Q: What does r²SCAN+rVV10 give for the reaction O-Hf(OEt)3* + H2O → O-Hf(OH)(OEt)2* + EtOH (co-reactant's ligand exchange; following O-H* + Hf(OEt)4 → O-Hf(OEt)3* + EtOH; the grafted Hf is bonded to one O and one OH of the surface) on alpha-cristobalite SiO2 (101) surface, single silanol coverage 4.9 /nm² (1.63 nm² cell)?
A: The length of the new Hf-O bond in the product is 1.95 Å and the length of the new H-O bond in the product is 0.98 Å.

Q: What does r²SCAN+rVV10 give for the reaction O-H* + Hf(NO3)4 → O-Hf(NO3)3* + HNO3 on a-TiO2 (4.1 OH/nm²) (1.46 nm² cell) (remark: one patch of a glass that a learned potential made)?
A: The length of the new Hf-O bond in the product is 1.89 Å.